formula & space group & system & method & remark & result \\
\hline
Heusler MgNi2In & Fm-3m, #225 & - & HSE06 & - & ΔHf -0.25 eV atom⁻¹ \\
tetragonal Au3Pt & I4/mmm, #139 & - & r2SCAN & - & ρph(300 K) in the ab plane 2.945 micro-ohm cm; ρph(300 K) along c 2.254 micro-ohm cm; electron-phonon mass enhancement parameter λ 0.119; mean free path le of conduction electrons at 300 K 42.69 nm \\
orthorhombic ordered RbAuSe1.5S0.5 & Amm2, #38 & - & PBEsol & without LO-TO splitting & highest Γ-point phonon frequency 309 cm⁻¹ \\
MgCu4Sn & F-43m & -2% biaxial strain in the (001) plane & PBEsol & without LO-TO splitting & highest Γ-point phonon frequency 334 cm⁻¹ \\